DFT results

Calculations on the decomposition of SiF2I2* into SiF2I* and I* over Ni/Si-terminated NiSi(010) (lattice constants ordered b < a < c) with harmonic transition-state theory on RPBE//rev-vdW-DF2 yield a log10 of the site-normalized backward rate constant in s⁻¹ at unit coverages, 300 °C of -0.4 and a log10 of the probability of reaction per surface impingement from the gas at 300 °C of -9.8.